* antifluorite Li2S, +2% biaxial strain in the (001) plane, other dimensions held: AM05 min. optical phonon freq. at Γ (imag. as negative) 298.9 cm^-1, average ε∞ 3.842, orientationally averaged refractive index in the long-wavelength limit 1.960, Δn (ne − no) -0.004
* KLaHf2O6 (space group P4/mmm), at 1.5 GPa: PBEsol+D3(BJ)-ATM min. optical phonon freq. at Γ (imag. as negative) -49.89 cm^-1
* SnCdF4 (space group R-3m, no. 166): PBEsol min. optical phonon freq. at Γ (imag. as negative) 67.08 cm^-1
* fluorite-type ScH2, +3% biaxial strain in the (001) plane, other dimensions held: PBEsol min. optical phonon freq. at Γ (imag. as negative) 939.9 cm^-1
* Ge5Si (space group P3m1, no. 156), -1% biaxial strain in the (0001) plane: GFN1-xTB (tight binding) min. optical phonon freq. at Γ (imag. as negative) 47.55 cm^-1
* α-MoSi2 (space group I4/mmm), at 12 GPa: LDA min. optical phonon freq. at Γ (imag. as negative) 307.2 cm^-1
* SnGe5N8 (space group R-3m): PET-OMat-S (machine-learned potential) min. optical phonon freq. at Γ (imag. as negative) 121.0 cm^-1
* TiSiC2 (space group P3m1), -0.5% uniaxial strain along [0001]: PBEsol min. optical phonon freq. at Γ (imag. as negative) 202.1 cm^-1
* GaAl5P3As3 (space group P3m1, no. 156): PBEsol min. optical phonon freq. at Γ (imag. as negative) 48.08 cm^-1, average ε∞ 9.349, orientationally averaged refractive index in the long-wavelength limit 3.058
* TiWO5 (space group Amm2, no. 38): PBE min. optical phonon freq. at Γ (imag. as negative) -368.6 cm^-1
* Ac2ZnPb (space group Fm-3m, no. 225): LDA min. optical phonon freq. at Γ (imag. as negative) 79.38 cm^-1
* Pd2NCl (space group P-4m2, no. 115): PBEsol min. optical phonon freq. at Γ (imag. as negative) 114.8 cm^-1
* InCu3O2 (space group R-3m, no. 166), +2.4% biaxial strain in the (0001) plane: PBEsol min. optical phonon freq. at Γ (imag. as negative) 71.22 cm^-1
* AlP (space group P63mc, no. 186), on the lattice of AlAs: LDA min. optical phonon freq. at Γ (imag. as negative) 114.6 cm^-1, average ε∞ 8.690; vs measured: unstrained AlP (F-43m): electronic permittivity = 7.54
* LiAsF6 (space group R-3): PBEsol min. optical phonon freq. at Γ (imag. as negative) 83.09 cm^-1, average ε∞ 2.059, orientationally averaged refractive index in the long-wavelength limit 1.435, Δn (ne − no) 0.002
* rhombohedral MoS2: PBE+D3(BJ) min. optical phonon freq. at Γ (imag. as negative) 286.4 cm^-1